Calculated properties

marcasite FeS2 in Pnnm by r²SCAN+rVV10 -> net spin moment 0.00 μ_B/atom
Ge$_3$TeSe$_2$ in P3m1, trigonal by r²SCANh -> net spin moment 0.00 μ_B/atom
Sr$_2$NiSi$_3$ in P$\bar{6}$2m, hexagonal by r²SCAN -> net spin moment 0.00 μ_B/atom
SnSiC2 in Pna21 by r²SCAN+rVV10 -> net spin moment 0.00 μ_B/atom
Ga$_4$SnSb$_2$Te in I$\bar{4}$2m, tetragonal by r²SCAN -> net spin moment 0.00 μ_B/atom
K3Ca2SbO6 in C2/m by r²SCAN0 -> net spin moment 0.00 μ_B/atom
Ca$_6$HfO$_8$ in Fm$\bar{3}$m, cubic by r²SCAN -> net spin moment 0.00 μ_B/atom
SrPd4Al8 in I4/mmm by r²SCAN+rVV10 -> net spin moment 0.00 μ_B/atom
ScIn2S4 in Imma by r²SCAN -> net spin moment 0.00 μ_B/atom
chalcopyrite MgSiAs$_2$ in I$\bar{4}$2d, tetragonal by HSEsol -> net spin moment 0.00 μ_B/atom
Tm$_5$Cd$_3$ in P6$_3$/mcm, hexagonal by r²SCAN (remark: 4f moments left out) -> net spin moment 0.00 μ_B/atom
Co$_4$Ni$_3$ in P6$_3$/m, hexagonal by r²SCAN+rVV10 -> net spin moment 1.35 μ_B/atom
La$_2$SiP in C2/m, monoclinic by r²SCAN -> net spin moment 0.00 μ_B/atom
laurionite-type Sr(OH)I by r²SCAN -> net spin moment 0.00 μ_B/atom
Ca2MnGaO5 in Pnma by r²SCAN (remark: the magnetic order is undecided) -> net spin moment 0.44 μ_B/atom
AgHg2AlS4 in I-4 by r²SCAN -> net spin moment 0.00 μ_B/atom
CuBTeSe in Cc by r²SCAN -> net spin moment 0.00 μ_B/atom
InSbTe$_3$ in R3m, rhombohedral by r²SCAN+rVV10 -> net spin moment 0.00 μ_B/atom
CaCd3O4 in Cmmm by r²SCAN -> net spin moment 0.00 μ_B/atom
CsMo3Se3 in P63/m by r²SCAN+rVV10 -> net spin moment 0.00 μ_B/atom
Mg$_6$MnS$_8$ in Fm$\bar{3}$m, cubic by r²SCAN -> net spin moment 0.00 μ_B/atom
Tl$_2$Zr(BO$_3$)$_2$ in R$\bar{3}$m, rhombohedral by optB86b-vdW -> net spin moment 0.00 μ_B/atom
Na5InS4 in P21/m by r²SCAN+rVV10 -> net spin moment 0.00 μ_B/atom
Ag₂GeS₄Zn in Pc, no. 7 by r²SCAN -> net spin moment 0.00 μ_B/atom